- Fe2Co2RhIr3 (P4mm): r²SCAN (remark: the magnetic order is undecided) magnetic moment 1.3 Bohr magnetons per atom
- NaLuO$_2$ (#160): HSE magnetic moment 0.0 Bohr magnetons per atom
- AsTeO$_4$F (#85): r2SCAN+D4 magnetic moment 0.0 Bohr magnetons per atom
- YMnIn (#156): r²SCAN magnetic moment 0.0 Bohr magnetons per atom
- AlB2-type ScB$_2$: GGA-PBE magnetic moment 0.0 Bohr magnetons per atom
- VReO$_6$ (#7): r2SCAN+rVV10 magnetic moment 0.0 Bohr magnetons per atom
- AgFeS2 (Pmc21): r²SCAN magnetic moment 0.0 Bohr magnetons per atom
- K3VO4 (Pmn21): GGA-PBE magnetic moment 0.0 Bohr magnetons per atom
- KPbSb (#186): r²SCAN magnetic moment 0.0 Bohr magnetons per atom
- Na$_2$OsCl$_6$ (#14): r²SCAN magnetic moment 0.0 Bohr magnetons per atom
- cotunnite SrF$_2$: r2SCAN0 magnetic moment 0.0 Bohr magnetons per atom
- Pd$_2$HgSn$_3$ (#160): r²SCAN magnetic moment 0.0 Bohr magnetons per atom